Calculated properties

Pt₂Se₃Te in C2/m, freestanding sheet, 1 monolayer by r2SCAN+rVV10 → mean distance to the nearest neighbour 2.533 Å, height between the outermost atoms 3.212 Å, lattice constant a 3.752 Å, lattice constant b 12.97 Å
Sc2Zn3Al in P63/mmc, (10-10) surface, 4.5 Å film by r2SCAN meta-GGA → mean distance to the nearest neighbour 2.701 Å, distance between the film's outermost nuclei 3.422 Å, shortest distance between two atoms 2.477 Å
GaAuAg₂F₆ in C2/m, (010) facet, 4.3 Å thick film by HSE06 hybrid DFT → mean distance to the nearest neighbour 1.983 Å, distance between the film's outermost nuclei 2.877 Å, shortest distance between two atoms 1.888 Å
ZnPtHf in Cmcm, (100) facet, 6.5 Å thick film by r2SCAN meta-GGA → mean distance to the nearest neighbour 2.647 Å, distance between the film's outermost nuclei 4.605 Å, shortest distance between two atoms 2.618 Å
WNbGe₂Si₂ in C2/m, (100) facet, 8.1 Å thick film by r2SCAN meta-GGA → mean distance to the nearest neighbour 2.576 Å, distance between the film's outermost nuclei 6.769 Å, shortest distance between two atoms 2.506 Å
Zn₂MgP₂ in P3̄m1, (112̄0) facet, 7.8 Å thick film by HSE06 hybrid DFT → mean distance to the nearest neighbour 2.437 Å, distance between the film's outermost nuclei 6.171 Å, shortest distance between two atoms 2.372 Å
Mo₃GeSi₅ in Imm2, (010) facet, 14.4 Å thick film by r2SCAN meta-GGA → mean distance to the nearest neighbour 2.569 Å, distance between the film's outermost nuclei 12.85 Å, shortest distance between two atoms 2.515 Å
RuMo₂TiN₄ in P3̄m1, (112̄0) facet, 7.1 Å thick film by r2SCAN meta-GGA → mean distance to the nearest neighbour 2.042 Å, distance between the film's outermost nuclei 5.788 Å, shortest distance between two atoms 1.988 Å
InAuSb in P3m1, (112̄0) facet, 10.1 Å thick film by r2SCAN meta-GGA → mean distance to the nearest neighbour 2.766 Å, distance between the film's outermost nuclei 8.259 Å, shortest distance between two atoms 2.737 Å
GaNbHf₂, (110)-oriented film, thickness ~7 Å, Zn replacing the outermost Ga atoms by DFT (PBEsol) → mean distance to the nearest neighbour 2.835 Å, height between the outermost atoms 4.895 Å, distance from a replaced site to the nearest atom of the rest of the film 2.908 Å
ZrZn₂Ge₂ in Cmcm, (100) facet, 7.6 Å thick film by r2SCAN meta-GGA → mean distance to the nearest neighbour 2.610 Å, distance between the film's outermost nuclei 6.661 Å, shortest distance between two atoms 2.488 Å
SnHf₆C in R3̄, (112̄0) facet, 4.2 Å thick film by r2SCAN meta-GGA → mean distance to the nearest neighbour 2.272 Å, distance between the film's outermost nuclei 3.286 Å, shortest distance between two atoms 2.104 Å
ZrMn6Ge6 in P6/mmm, (10-11) surface, 11.5 Å film by DFT (PBEsol) → mean distance to the nearest neighbour 2.486 Å, distance between the film's outermost nuclei 10.29 Å, shortest distance between two atoms 2.419 Å
Zn4STe3 in I-42m, (100) surface, 14.7 Å film by HSE06 hybrid DFT → mean distance to the nearest neighbour 2.445 Å, distance between the film's outermost nuclei 12.46 Å, shortest distance between two atoms 2.223 Å
Al₃AgTa₂ in P6₃/mmc, (101̄0) facet, 9.0 Å thick film by r2SCAN meta-GGA → mean distance to the nearest neighbour 2.611 Å, distance between the film's outermost nuclei 8.067 Å, shortest distance between two atoms 2.379 Å
IrZr in Cmcm, (001) facet, 8.6 Å thick film by r2SCAN meta-GGA → mean distance to the nearest neighbour 2.688 Å, distance between the film's outermost nuclei 6.740 Å, shortest distance between two atoms 2.645 Å
MoHfSb₄ in Cm, (010) facet, 7.2 Å thick film by r2SCAN meta-GGA → mean distance to the nearest neighbour 2.791 Å, distance between the film's outermost nuclei 5.942 Å, shortest distance between two atoms 2.663 Å
Zn₈Ag₂Ir in Immm, (001) facet, 17.0 Å thick film by r2SCAN meta-GGA → mean distance to the nearest neighbour 2.572 Å, distance between the film's outermost nuclei 16.04 Å, shortest distance between two atoms 2.538 Å
La₃CSb in P6₃/mmc, (101̄0) facet, 6.0 Å thick film by r2SCAN meta-GGA → mean distance to the nearest neighbour 2.737 Å, distance between the film's outermost nuclei 4.007 Å, shortest distance between two atoms 2.541 Å
IrBa₃C₃N₃ in P6₃/m, (0001) facet, 11.4 Å thick film by r2SCAN meta-GGA → mean distance to the nearest neighbour 1.760 Å, distance between the film's outermost nuclei 8.674 Å, shortest distance between two atoms 1.233 Å
AuIr₂La₃Mg₃ in P6̄2m, (101̄0) facet, 19.6 Å thick film by r2SCAN meta-GGA → mean distance to the nearest neighbour 2.828 Å, distance between the film's outermost nuclei 18.93 Å, shortest distance between two atoms 2.646 Å
ThBaSb₂ in R3̄m, (112̄0) facet, 9.2 Å thick film by r2SCAN meta-GGA → mean distance to the nearest neighbour 3.170 Å, distance between the film's outermost nuclei 7.122 Å, shortest distance between two atoms 3.043 Å
SrRh2 in P63/mmc, (10-10) surface, 14.0 Å film by r2SCAN meta-GGA → mean distance to the nearest neighbour 2.802 Å, distance between the film's outermost nuclei 12.99 Å, shortest distance between two atoms 2.586 Å
CoRhHfSc in F4̄3m, (110) facet, 4.5 Å thick film by r2SCAN meta-GGA → mean distance to the nearest neighbour 2.578 Å, distance between the film's outermost nuclei 2.517 Å, shortest distance between two atoms 2.556 Å